* Na₈SeS₃ in Pm-3m: PET-OMat-S (machine-learned potential) formation energy -1.08 eV per atom
* V₂ZrCN₂ in Imm2: PBEsol formation energy -1.08 eV per atom
* Rb2MoO2S2 in C2/c: HSE06 formation energy -1.58 eV per atom
* InGaSe2 in Cc: SevenNet-l3i5 (machine-learned potential) formation energy -0.47 eV per atom
* NbRuAl in Cmcm: HSE06 formation energy -0.55 eV per atom
* Al₅PtMoNb in Pmm2: vdW-DF (remark: doubtful: it includes the strain energy of another functional's geometry) formation energy -0.45 eV per atom
* Mn4Rh4BiSb3 in P-43m: r2SCAN formation energy -0.40 eV per atom
* Sn₂Mn₂Ca in I4/mmm: SCAN+rVV10 formation energy -0.37 eV per atom